{"compound": "NbSiC2", "space_group": "R3m, #160", "method": "DFT-PBEsol", "cell volume per atom [A^3/atom]": 12.1}
{"compound": "ordered Hg0.25Mg0.25Zn0.5S0.5Se0.5", "space_group": "P1, #1", "method": "PET-OMat-S+D3(BJ) (machine-learned potential)", "cell volume per atom [A^3/atom]": 23.3}
{"compound": "Mo4Se5S3", "space_group": "Cm", "method": "SevenNet-0+D3(BJ) (machine-learned potential)", "cell volume per atom [A^3/atom]": 19.1}
{"compound": "Ca12N4As3P", "space_group": "Pm, #6", "method": "DFT-PBE", "cell volume per atom [A^3/atom]": 21.6}
{"compound": "Cd3In2SnO8", "space_group": "Cm, #8", "method": "MACE-MPA-0 (machine-learned potential)", "cell volume per atom [A^3/atom]": 14.9}
{"compound": "ordered Cd0.25Hg0.75Se0.25Te0.75", "space_group": "R3m, #160", "method": "DFT-PBEsol", "cell volume per atom [A^3/atom]": 33.1}
{"compound": "ordered PbZr0.5Ti0.5O3", "space_group": "P4mm, #99", "method": "DFT-PBE", "cell volume per atom [A^3/atom]": 14.3}
{"compound": "ordered In0.75Ga0.25Sb0.75P0.25", "space_group": "Pm, #6", "method": "MACE-MPA-0 (machine-learned potential)", "cell volume per atom [A^3/atom]": 32.0}
{"compound": "ZrSn3GeC3", "space_group": "R3m", "method": "DFT-PBE", "cell volume per atom [A^3/atom]": 19.2}
{"compound": "MnFeNi6", "space_group": "P4/mmm", "method": "MEAM (force field)", "cell volume per atom [A^3/atom]": 11.3}
{"compound": "Sn2SiC", "space_group": "Pmn2_1, #31", "method": "DFT (r2SCAN)", "cell volume per atom [A^3/atom]": 19.0}
{"compound": "Ga3Sc2AlP3N3", "space_group": "Cm", "method": "MACE-MPA-0 (machine-learned potential)", "cell volume per atom [A^3/atom]": 16.2}